The reaction [C4H9S]* + HfCp(OMe)3 → OMe* + [C4H9S]Hf(C5H5)(OMe)2 (HfCp(OMe)3 = (cyclopentadienyl)trimethoxohafnium) at a full inhibitor layer of butanethiol (bound by BuSH + OH* → C4H9S* + H2O; 3.3 per nm²) on amorphous HfO2 surface with an OH density of 6.7 nm⁻² (1.19 nm² surface unit cell, gas-phase pressure of 10 Pa) was studied in transition-state theory on r2SCAN+rVV10 (remark: not checked against measurements; from a constrained structure, not a true saddle; in the adsorbed product the ligand only bridges to the surface; one patch of a glass that a learned potential made; with estimated vibrations), where its log10 of net reaction events per site per second at 150 °C, disregarding competing reactions equals -1.7, its log10 of net reaction events per site per second at 250 °C, disregarding competing reactions equals -2.8 and its log10 of net reaction events per site per second at 350 °C, disregarding competing reactions equals -3.5.